| compound | system | theory | remark | result |
|---|---|---|---|---|
| RuAl(110) (clean surface) | C atom (bonded to 2 H and 2 C; C-C 1.50 to 1.52 Å) of intact adsorbed Ru(EtCp)2, coverage 1.00 per nm² | RPBE ΔSCF on r2SCAN+rVV10 geometries | its lab check passed, but had no case like this; partly dissociated, with a bond stretched by over 18%; at best metastable, as a reacted form is lower | binding energy Eb of the carbon 1s level with respect to the Fermi energy after calibration to one experimental line 285.12 eV |
| hydroxylated β-Ga2O3(010) surface with 5.8 terminal and 5.8 bridging OH groups per nm² | C atom (in C9H24HfN3; bonded to 3 H and N; one of 3 alike) of the adsorbed product of the step O-H* + Hf(NEtMe)4 → O-Hf(NEtMe)3* + HNEtMe, coverage 0.73 per nm² | PBEsol ΔSCF on r2SCAN+rVV10 geometries | its lab check passed, but had no case like this; the product may have lower forms | binding energy Eb of the carbon 1s level with respect to the vacuum level of the surface without adsorbates (calibrated to one measured line) 289.75 eV |
| bare Mo(110) | C atom (bonded to 3 H and C; C-C 1.50 Å) of intact adsorbed acetone, coverage 0.89 per nm² | r2SCAN ΔSCF on r2SCAN+rVV10 geometries | - | binding energy Eb of the carbon 1s level with respect to the Fermi energy after calibration to one experimental line 284.69 eV |
| bare Co(0001) | C atom (in C6H5S; bonded to H and 2 C) of reacted PhSH (split into C6H5S (on Co) and H (on Co)), coverage 1.19 per nm² | r2SCAN ΔSCF on r2SCAN+rVV10 geometries | its lab check passed, but had no case like this; other products may be lower | binding energy Eb of the carbon 1s level with respect to the Fermi energy after calibration to one experimental line 284.66 eV |